Simulation summary

compound; case; functional; remark; result
corundum (aluminum oxide); C at the Al position paired with Hf at the Al position, charge +2, C3 symmetry, local vibrational mode: the highest of 2, 2-fold degenerate; HSE06 at r2SCAN's lattice; its lab check passed, but had no case like this; ω_harm 1448 cm^-1
β-phase Si3N4 (0001) surface with areal densities of 6.0 NH2/nm² and 6.0 NH/nm²; "band of the twist of NH2 bonded to two Si (mixed with the Mo-N stretch of N bonded to Mo and Si; the higher in wavenumber of 2 such; one mode per cell) at the reacting site after the step N-H* + MoF6 → N-MoF5* + HF, computational cell 1.5 nm² in area"; r2SCAN+rVV10; "such values missed their lab check in r2SCAN+rVV10; the product may have lower forms"; harmonic vibrational wavenumber ν̃ 1150 cm^-1
Si(110), with one H on each top Si atom; band of the symmetric Si-C stretch of CH3 bonded to Si (one mode per cell) at the reacting site after the step Si-H* + SiMe3(NMe2) → Si-SiMe3* + HNMe2, 1.3 nm² cell; rev-vdW-DF2; the product may have lower forms; harmonic vibrational wavenumber ν̃ 611 cm^-1
Q³ α-cristobalite SiO2(101) surface (4.9 SiOH nm⁻²); "band of the bend of OH bonded to Si (mixed with the motion of the slab's own bonds; Si-O stretch of OH bonded to Si; the higher in wavenumber of 2 such; 4 modes per cell) at the reacting site before the step O-H* + Hf(OMe)4 → O-Hf(OMe)3* + MeOH, computational cell 1.6 nm² in area"; r2SCAN+rVV10; such values missed their lab check in r2SCAN+rVV10; "mean harmonic wavenumber weighted by IR intensity 964 cm^-1; harmonic freq. (deuterated, H → D) 719 cm^-1"
bare monoclinic HfO2(-111); "band of the C-H stretch of CH3 bonded to N (the highest in wavenumber of 3 such; one mode per cell) at the reacting site after the step SiMe3(NMe2) → SiMe3* + NMe2*, 1.3 nm² cell"; r2SCAN+rVV10; "such values missed their lab check in r2SCAN+rVV10; the product may have lower forms"; "harmonic vibrational wavenumber ν̃ 3163 cm^-1; anharmonic wavenumber ν̃_anh (Morse approximation) 3038 cm^-1; harmonic freq. (deuterated, H → D) 2335 cm^-1"
wurtzite gallium nitride; interstitial O, charge 0, Cs symmetry, local vibrational mode: the 3rd highest of 3, in a phonon gap; r²SCAN; its lab check passed, but had no case like this; "ω_harm 379 cm^-1; harmonic LVM frequency with the defect's ¹⁶O replaced by ¹⁸O 371 cm^-1; mode wavenumber in the harmonic approximation (one N 1.46 Å from the defect's O labelled as ¹⁵N rather than ¹⁴N) 373 cm^-1"
4H-silicon carbide; C-on-Si antisite defect paired with Ti at the Si position, 4H polytype, charge 0, C1 symmetry, local vibrational mode: the highest of 5 found about its light atoms, mostly of atoms other than the defect's C, in a phonon gap; r²SCAN; "its lab check passed, but had no case like this; the defect has a further local mode, which wasn't calculated"; "ω_harm 713 cm^-1; vibrational frequency in the harmonic approximation with the defect's C labelled as ¹³C rather than ¹²C 711 cm^-1; harmonic frequency with one ¹²C atom 1.66 Å from the defect's C replaced by ¹³C 705 cm^-1"
bixbyite indium(III) oxide; P at the In position, charge +2, C2 symmetry, local vibrational mode: the 2nd highest of 4; PBEsol at r2SCAN's lattice; its lab check passed, but had no case like this; ω_harm 863 cm^-1